RPBE//rev-vdW-DF2 run on surface reaction HCOOH_ads → HCOO_ads + H_ads on Mo(110) with 5.3 × 10¹⁴ cm⁻² of preadsorbed Cl, slab area 1.12 × 10⁻¹⁴ cm² per cell (remark: the barrier may be too high, as the path starts above the reactants' lowest state; the layer rearranges into a higher form than its reference, and a lower one may exist; any barrier to entering the layer is left out) finished: apparent activation barrier, referenced to the gas-phase reactant = 0.38 eV
optB88-vdW//rev-vdW-DF2 run on O2(ads) → 2 O(ads) on Cp-covered Rh(111) (1.3 Cp nm⁻²), slab area 1.57 × 10⁻¹⁴ cm² per cell (remark: the same calculation in rev-vdW-DF2 missed its lab check on clean surfaces' barriers; any barrier to entering the layer is left out) finished: apparent activation barrier, referenced to the gas-phase reactant = -1.83 eV
optB88-vdW//rev-vdW-DF2 run on reaction Ru(PhEt)(chd)* → Ru(cyclo[CH2CHCHCHCHCH])(PhEt)* + H* on Ru(0001) precovered with 3.8 NH per nm², 1.59 nm² cell, PhEt: ethylbenzene, chd: 1,3-cyclohexadiene (remark: the same calculation in rev-vdW-DF2 missed its lab check on clean surfaces' barriers; any barrier to entering the layer is left out) finished: apparent activation barrier, referenced to the gas-phase reactant = -0.30 eV
RPBE//rev-vdW-DF2 run on reaction Ir(acac)3* → Ir(acac)2* + acac* on Ir(111) precovered with 3.7 NH per nm², 1.61 nm² cell, acac: acetylacetonate (remark: the search may have missed a lower arrangement of the layer) finished: apparent activation barrier, referenced to the gas-phase reactant = 4.62 eV